Simulation summary

[MACE-MPA-0 (machine-learned potential)] K5AuAs2 (No. 166): shear modulus (Hill average) = 6.95 GPa, Young's modulus (Hill average) = 18.46 GPa, elastic constant C11 = 31.20 GPa, elastic constant C12 = 15.94 GPa, elastic constant C13 = 6.10 GPa, elastic constant C33 = 41.66 GPa
[SevenNet-l3i5 (machine-learned potential)] Ag7Cu (No. 139): shear modulus (Hill average) = 23.62 GPa, Young's modulus (Hill average) = 65.60 GPa, elastic constant C11 = 117.3 GPa, elastic constant C12 = 89.48 GPa, elastic constant C13 = 88.73 GPa, elastic constant C33 = 117.8 GPa
[GGA-PBEsol] Ba2AuO2Br (No. 166): shear modulus (Hill average) = 13.62 GPa, Young's modulus (Hill average) = 37.12 GPa, elastic constant C11 = 70.00 GPa, elastic constant C12 = 40.54 GPa, elastic constant C13 = 30.66 GPa
[PET-OMat-S (machine-learned potential)] BAl4P4As (R3m): shear modulus (Hill average) = 46.26 GPa, Young's modulus (Hill average) = 117.4 GPa, elastic constant C11 = 143.2 GPa, elastic constant C12 = 52.71 GPa, elastic constant C13 = 46.58 GPa, elastic constant C33 = 189.2 GPa